RuNiGa2 (P4/mmm) by PET-OMat-S (machine-learned potential) => Voigt–Reuss–Hill shear modulus 66.37 GPa, modulus of elasticity (Hill average) 175.6 GPa, C11 233.5 GPa, C12 132.3 GPa, C13 123.5 GPa, C33 262.9 GPa